Computed values

C2N2Nb3Ta (No. 156) | SevenNet-0 (machine-learned potential) | shear modulus (Hill average) 121.2 GPa | Young's modulus (Hill average) 316.3 GPa | elastic constant C11 407.3 GPa | elastic constant C12 151.0 GPa | elastic constant C13 183.1 GPa | elastic constant C33 648.6 GPa
S2Se4TeZn7 (No. 8), +3.6% [001]/[010] shear strain | DFT (r2SCAN) | energy relative to the unstrained cell 3.837 meV/atom | shear stress 1.515 GPa
AlAs2Ga2P (No. 119), -0.8% (001) biaxial strain | GFN1-xTB (tight binding) | energy relative to the unstrained cell 0.833 meV/atom | mean in-plane stress, positive in tension -0.747 GPa
Mn2As (P4/nmm) | SevenNet-l3i5 (machine-learned potential) | lowest optical phonon at the zone centre (negative if imaginary) 83.12 cm⁻¹
Au3Te4V (No. 215), lattice parameters set to Ag3VTe4 values | rev-vdW-DF2 (remark: without LO-TO splitting) | top optical phonon 224 cm⁻¹
tungsten digermanide (No. 139), [100] axis strained uniaxially by +1.5% | BEEF-vdW | volume 15.6 Å³ per atom
HfNiRh2 (No. 123) | TASK | calculated band gap 0.00 eV
O8P2SnSr (No. 147) | DFT (PBEsol) | bulk modulus 52 GPa